Simulation summary

With DFT-r2SCAN, we obtain for chalcopyrite CdGeAs2 (I-42d) an elastic modulus C33 of 81.4 GPa, an elastic modulus C44 of 42.4 GPa and an elastic modulus C66 of 39.7 GPa. When CdGeAs2 (I-42d) is measured, the C33 is 86.6 GPa (single crystal), the C44 is 43.2 GPa (single crystal) and the C66 is 42.3 GPa (single crystal). With LAK, we obtain for Cd2SiO4 (Fddd) an elastic modulus C33 of 280 GPa, an elastic modulus C44 of 22.8 GPa and an elastic modulus C66 of 42.6 GPa. Calculations on spinel CdCr2Se4 with DFT (LDA) yield an elastic modulus C33 of 108 GPa, an elastic modulus C44 of 34.7 GPa and an elastic modulus C66 of 34.7 GPa. Calculations on ErPdBi (F-43m) with optB88-vdW yield an elastic modulus C33 of 130 GPa, an elastic modulus C44 of 39.2 GPa and an elastic modulus C66 of 39.2 GPa.